Calculated properties

| Formula | Method | Remark | Log10 of an upper bound on the high-pressure rate constant in s⁻¹ (200 °C) | Log10 of an upper bound on the high-pressure rate constant in s⁻¹ (300 °C) | Log10 of an upper bound on the high-pressure rate constant in s⁻¹ (400 °C) |
|---|---|---|---|---|---|
| gas-phase reaction [Y(tBu)3]2 → 2 Y(tBu)3 | a collision-limit estimate on ωB97M(2)//PBE0-D3(BJ) | not checked against measurements | 0.4 | 4.0 | 6.6 |
| gas-phase reaction AsMe3 → AsMe2 + Me | a collision-limit estimate on ωB97M-V//PBE0-D3(BJ) | not checked against measurements | -11.1 | -5.9 | -2.3 |
| gas-phase reaction Ru(CO)4(OH2) → Ru(CO)3(OH2) + CO | a collision-limit estimate on ωB97M-V//PBE0-D3(BJ) | not checked against measurements | 6.9 | 8.8 | 10.1 |
| gas-phase reaction TiCl3(OMe) → TiCl2(OMe) + Cl | a collision-limit estimate on ωB97M(2)//PBE0-D3(BJ) | not checked against measurements | -25.0 | -17.5 | -12.2 |